Calculated properties

compound & system & theory & remark & energy of the separated products relative to the separated reactants [eV] & E(adsorbed products) − E(separated reactants) [eV] \\
\hline
Si3N4(0001) (β phase) covered by NH2 at 6.0 per nm² and NH at 6.0 per nm² & etch step (*N)2TiF2 + HF(g) + H2O(g) → (*N)TiF3 + *NH + H2O(g) (HF breaking the Ti-N back bond, with H2O as the proton's relay; once the site has reacted with 1 HF; Ti in place of the reacting Si atom; the site also has a dative bond to *NH2), cell area 1.50 nm² & rev-vdW-DF2//r2SCAN+rVV10 & not checked against measurements & -0.77 & -1.25 \\